Computed values

Ni_i diffusion in diamond (carbon) (path: the lowest for long-range travel, charge 0) was studied in hybrid DFT (HSE06) (remark: the same calculation in r2SCAN missed its lab check), where its migration volume (positive if pressure raises the barrier) equals -1.6 Å³, its slope of the migration barrier with tensile biaxial strain in the (001) plane (minimum over orientations) equals 71 meV/%, its slope of the migration barrier with tensile biaxial strain in the (001) plane (maximum over orientations) equals 90 meV/%, its slope of the migration barrier with tensile strain under uniaxial stress along [110] (minimum over orientations) equals -118 meV/% and its slope of the migration barrier with tensile strain under uniaxial stress along [110] (maximum over orientations) equals 189 meV/%.

W_i diffusion in diamond cubic elemental silicon (path: the lowest for long-range travel, charge 0) was studied in DFT (PBEsol) (remark: a change of spin could lower the barrier; the same calculation in r2SCAN missed its lab check), where its migration volume (positive if pressure raises the barrier) equals 15.9 Å³, its slope of the migration barrier with tensile biaxial strain in the (001) plane (minimum over orientations) equals -122 meV/%, its slope of the migration barrier with tensile biaxial strain in the (001) plane (maximum over orientations) equals -92 meV/%, its slope of the migration barrier with tensile strain under uniaxial stress along [110] (minimum over orientations) equals -72 meV/% and its slope of the migration barrier with tensile strain under uniaxial stress along [110] (maximum over orientations) equals -14 meV/%.

F migration by the interstitial mechanism in diamond-cubic Ge (space group Fd-3m) (path: the lowest for long-range travel, charge -1) was studied in DFT (PBEsol) (remark: the same calculation in r2SCAN missed its lab check), where its migration volume (positive if pressure raises the barrier) equals 2.8 Å³, its slope of the migration barrier with tensile biaxial strain in the (001) plane equals -14 meV/%, its slope of the migration barrier with tensile strain under uniaxial stress along [110] (minimum over orientations) equals -36 meV/% and its slope of the migration barrier with tensile strain under uniaxial stress along [110] (maximum over orientations) equals 23 meV/%.

Diffusion of O-site N via O vacancies in alpha-aluminium oxide (space group R-3c) (path: the lowest for long-range travel, charge -1) was studied in DD-r²SCAN (remark: a rival form or path lies close; not checked against measurements), where its migration volume (positive if pressure raises the barrier) equals 4.9 Å³, its slope of the migration barrier with tensile biaxial strain in the (001) plane equals -195 meV/%, its slope of the migration barrier with tensile strain under uniaxial stress along [100] (minimum over orientations) equals -89 meV/% and its slope of the migration barrier with tensile strain under uniaxial stress along [100] (maximum over orientations) equals -54 meV/%.

Cu_i diffusion in ordered Hf0.5Zr0.5O2 (space group Pc) (an ordered alloy, path: the lowest for long-range travel along one line, charge +1) was studied in hybrid DFT (HSE06) (remark: a rival form or path lies close; not checked against measurements), where its migration volume (positive if pressure raises the barrier) equals 3.5 Å³, its slope of the migration barrier with tensile biaxial strain in the (001) plane equals -87 meV/% and its slope of the migration barrier with tensile strain under uniaxial stress along [100] equals -69 meV/%.

Within DFT (r2SCAN), Ag migration by the interstitial mechanism in monoclinic ZrO2 (space group P21/c) (path: the lowest for long-range travel, charge +1) (remark: a rival form or path lies close; not checked against measurements) is found to have a migration volume (positive if pressure raises the barrier) of 5.8 Å³, a slope of the migration barrier with tensile biaxial strain in the (001) plane of -106 meV/% and a slope of the migration barrier with tensile strain under uniaxial stress along [100] of -27 meV/%.

Within RPBE, diffusion of Ru-site W via Ru vacancies in hcp ruthenium metal (space group P63/mmc) (path: the lowest for long-range travel) (remark: a rival form or path lies close; the same calculation in PBEsol missed its lab check) is found to have a migration volume (positive if pressure raises the barrier) of 3.0 Å³, a slope of the migration barrier with tensile biaxial strain in the (001) plane of -71 meV/%, a slope of the migration barrier with tensile strain under uniaxial stress along [100] (minimum over orientations) of -57 meV/% and a slope of the migration barrier with tensile strain under uniaxial stress along [100] (maximum over orientations) of 27 meV/%.

Au_i diffusion in hafnium dioxide (space group Pca21) (path: the lowest for long-range travel along one line, charge +3) was studied in DFT (PBEsol) (remark: a rival form or path lies close; not checked against measurements), where its migration volume (positive if pressure raises the barrier) equals 0.9 Å³, its slope of the migration barrier with tensile biaxial strain in the (001) plane equals 77 meV/% and its slope of the migration barrier with tensile strain under uniaxial stress along [100] equals 53 meV/%.

Within DFT (PBEsol), H migration by the interstitial mechanism in 4H-SiC (space group P63mc) (path: the lowest for long-range travel within one plane, charge -1) (remark: a rival form or path lies close; not checked against measurements) is found to have a migration volume (positive if pressure raises the barrier) of 2.2 Å³, a slope of the migration barrier with tensile biaxial strain in the (001) plane of -40 meV/%, a slope of the migration barrier with tensile strain under uniaxial stress along [100] (minimum over orientations) of -34 meV/% and a slope of the migration barrier with tensile strain under uniaxial stress along [100] (maximum over orientations) of -6 meV/%.